Simulation summary

## Nb<sub>2</sub>Mo<sub>2</sub>CN<sub>3</sub> (P2/m)
HSE06 results
remark: doubtful: it includes the strain energy of another functional's geometry
ΔH<sub>f</sub>: -0.70 eV per atom